Within PW91, Ir3PtGe2Si2 (Pm, monoclinic) is found to have an electronic density of states near the Fermi level (within about 0.4 eV) of 0.299 states/eV per atom.
Within HSE06+D3(BJ), a sheet of Sb2Te2S (remark: doubtful: it includes the strain energy of another functional's geometry) is found to have a ΔE_mix vs. isostructural 2D Sb2Te3 and 2D Sb2S3 of 18.46 meV atom⁻¹.
Within LDA, WAsI (Pm, monoclinic) is found to have an electronic density of states near the Fermi level (within about 0.4 eV) of 0.508 states/eV per atom.
Within LDA, a (110) film of Hg2K (~9 Å thick, outermost Hg replaced by Au) is found to have a calculated energy band gap of 0.00 eV.
Cd(i)⁰ in Cd2SSe (R-3m, rhombohedral) (28-atom supercell, referenced to the pure elements) was studied in LDA (remark: doubtful: it includes the strain energy of another functional's geometry), where its defect formation enthalpy ΔH_f equals 0.29 eV.
Within GGA-PBEsol, Zr2HfCN2 (P-3m1, trigonal) is found to have an electronic density of states near the Fermi level (within about 0.4 eV) of 0.290 states/eV per atom.
Within r²SCAN, Cs2PbCdCl6 (P4/mmm) is found to have a D_calc of 4.033 g/cm^3, a mean nearest-neighbour distance of 2.887 Å, a unit cell dimension a of 5.516 Å, a lattice parameter c of 10.80 Å and an average bond length from Cl to its 2 closest atoms of 2.739 Å.
Within PBE+D3(BJ), the (11-20) surface of InAlPAs (R3m) (4.1 Å film) is found to have an E_vac − E_CBM of 3.48 eV.
Within MACE-MPA-0 (machine-learned potential), HfTiO4 (hafnium titanate) (P2_1, monoclinic) is found to have a V/N of 10.8 A^3/atom.
V(Pb)⁰ in rock-salt lead telluride (Fm-3m, cubic) (Te-rich case, periodic cell with 32 atoms) was studied in SevenNet-0 (machine-learned potential), where its defect formation enthalpy ΔH_f equals 0.10 eV.
Within rev-vdW-DF2, a sheet of Pt2SSe3 (P2/m) (2 layers) is found to have a cleaving energy of 0.42 J m⁻².
As measured, bulk ZnO (hexagonal, P63mc) has a band gap of 3.3 eV. Within PW91, the (10-10) face of wurtzite zinc oxide (slab thickness = 8.4 Å) is found to have a calculated energy band gap of 1.08 eV.
AlBa2As (Amm2, orthorhombic) was studied in GGA-PBE (remark: without LO-TO splitting), where its highest phonon wavenumber at q = 0 (without LO–TO splitting) equals 232 cm-1.
Within MACE-MPA-0 (machine-learned potential), Pd2CoHf3Ge3 (Amm2, orthorhombic) is found to have a heat of formation of -0.75 eV atom⁻¹.
The (001) face of CdAg2 (Immm, orthorhombic) (slab thickness = 4.5 Å) was studied in optB88-vdW, where its calculated energy band gap equals 0.00 eV.
Se(i)⁰ in Ga2TeSe (P-6m2, hexagonal) (32-atom supercell, referenced to the pure elements) was studied in LDA (remark: doubtful: it includes the strain energy of another functional's geometry), where its defect formation enthalpy ΔH_f equals 1.26 eV.
Within r²SCAN+rVV10, BiSb3Te6 (Cm, monoclinic) (remark: doubtful: it includes the strain energy of another functional's geometry) is found to have a heat of formation of -0.10 eV atom⁻¹.
Within GGA-PBE, Zr(Ti) in SnTiO4 (Cmmm, orthorhombic) (1 out of 4) is found to have a calculated maximum bandgap in the neighbourhood of the Fermi energy of 1.905 eV and a calculated occupied-unoccupied gap of 1.905 eV.
Experimentally, bulk BiSbSe2Te (phase not stated) has a band gap of 0.3 eV (single crystal, approximate, bulk gap of topological insulator). A sheet of BiSbSe2Te (R3m, rhombohedral) (number of layers: 1) was studied in PBE+D3, where its calculated energy band gap equals 0.90 eV.
Within r²SCAN, Cu(i)⁰ in Ag10SbPS8 (Cm, monoclinic) (40 atoms per supercell) is found to have a total spin moment m_s of the cell of 1 μ_B and a largest local spin magnetic moment μ_spin of 0.127 μ_B.
In experiments on MnB2 (P6/mmm), the ordered moment is 2.6 μB (for Mn, 77 K). Within r²SCAN, MnB2 (P6/mmm) (remark: not the ground state) is found to have an electronic density of states near the Fermi level (within about 0.4 eV) of 0.394 states/eV per atom, a spin polarization P close to the Fermi level of 9.68 % and a largest local spin magnetic moment μ_spin of 2.314 μ_B.
Within GGA-PBE, the (11-20) face of FePd (iron palladium) (R-3m, rhombohedral) (slab thickness = 4.1 Å) is found to have a mean nearest-neighbour distance of 2.531 Å, a slab thickness between the outermost nuclei of 2.711 Å and a smallest interatomic separation of 2.311 Å.
Within GGA-PBEsol, Pd2NiCo3Fe3 (P31m, trigonal) is found to have a spin polarization P close to the Fermi level of -72.31 % and a largest local spin magnetic moment μ_spin of 2.615 μ_B.
A sheet of AlB3N4 was studied in r²SCAN, where its ionization potential equals 5.81 eV.